Computed values

[PBE] Sr2Ag5Zn5 in P6mm, #183, (0001)-plane biaxial strain: +1.5% (remark: doubtful): density of states within about 0.4 eV of the Fermi energy = 0.468 states/eV per atom, E_strain = 2.691 meV atom⁻¹
[PBEsol] La3TiAl2O9 in P4/mmm, #123, under biaxial strain of +3% in the (001) plane, other dimensions fixed: density of states within about 0.4 eV of the Fermi energy = 0.217 states/eV per atom, degree of spin polarisation around E_F = 30.21 %, highest spin magnetic moment among all atomic sites = 0.419 μB, E_strain = 26.65 meV atom⁻¹, average in-plane stress (tensile positive) = 12.15 GPa
[LDA] MoReS4 in C2/m, #12, +2% uniaxial deformation along [001]: density of states within about 0.4 eV of the Fermi energy = 0.422 states/eV per atom
[PBE] skutterudite NiSb3, (110)-plane biaxial strain: -0.5%: density of states within about 0.4 eV of the Fermi energy = 0.523 states/eV per atom, E_strain = 0.487 meV atom⁻¹, average in-plane stress (tensile positive) = -0.620 GPa
[PBE] In2AlAsSb2 in C2/m, #12: density of states within about 0.4 eV of the Fermi energy = 0.349 states/eV per atom
[r2SCAN] Rb4Au7Sn2 in R-3m, #166, under uniaxial strain of +1.5% in the [0001] direction, other dimensions fixed: density of states within about 0.4 eV of the Fermi energy = 0.246 states/eV per atom, E_strain = 1.371 meV atom⁻¹, σ_uniaxial (tensile > 0) = 0.942 GPa
[PBEsol] PdCo5GeSi5 in Pmm2: density of states within about 0.4 eV of the Fermi energy = 0.615 states/eV per atom, degree of spin polarisation around E_F = -15.88 %, highest spin magnetic moment among all atomic sites = 0.491 μB
[WC] La2ScIn9 in P-3m1, #164, (0001)-plane biaxial strain: +1%: density of states within about 0.4 eV of the Fermi energy = 0.487 states/eV per atom